Simulation summary

- SrMgAg5 in I-4m2: HSE12s average DOS within approximately ±0.2 eV of the Fermi level 0.368 states/eV per atom
- WMn2Ga in Fm-3m: DFT (PBEsol) average DOS within approximately ±0.2 eV of the Fermi level 0.795 states/eV per atom, avg. Fermi velocity v_F 2.169 10⁵ m/s, spin polarization around the Fermi energy -65.43 %, largest local magnetic moment (spin contribution) 0.553 μB
- LaPtP in P6_3/mmc, lattice parameters set to LaPtAs values: mBEEF average DOS within approximately ±0.2 eV of the Fermi level 0.261 states/eV per atom
- BaMgHg2Al2 in P-3m1, lattice parameters set to BaMgAu2Al2 values: HISS+SOC average DOS within approximately ±0.2 eV of the Fermi level 0.321 states/eV per atom
- Mg3Cd in Pm-3m: optB88-vdW average DOS within approximately ±0.2 eV of the Fermi level 0.418 states/eV per atom
- RuSn2 in I4/mcm, biaxially strained by -0.8% in the (100) plane: r²SCAN-L average DOS within approximately ±0.2 eV of the Fermi level 0.639 states/eV per atom
- V4N2AsSb in P-6m2, lattice parameters set to Ti4N2AsSb values: LAK average DOS within approximately ±0.2 eV of the Fermi level 0.981 states/eV per atom
- RbNaCdF6 in P312, +3% shear strain between [11-20] and [0001]: SCAN+rVV10 average DOS within approximately ±0.2 eV of the Fermi level 1.207 states/eV per atom, energy relative to the unstrained structure 0.654 meV per atom, σ_shear 0.398 GPa
- MoNi2Ga in P4/mmm: WC average DOS within approximately ±0.2 eV of the Fermi level 0.856 states/eV per atom
- CoGeN2 in P63/mmc: hybrid DFT (HSE06) average DOS within approximately ±0.2 eV of the Fermi level 0.408 states/eV per atom, shear modulus (VRH average) 72.69 GPa, E_Hill 195.9 GPa, elastic stiffness c11 232.7 GPa, elastic stiffness c12 154.0 GPa, elastic stiffness c13 180.9 GPa
- ordered Hf2In0.5Al0.5 in P-6m2: SOGGA11 average DOS within approximately ±0.2 eV of the Fermi level 1.038 states/eV per atom
- LaAg2Al2 in I4/mmm, under an applied pressure of 3 GPa: LAK average DOS within approximately ±0.2 eV of the Fermi level 0.536 states/eV per atom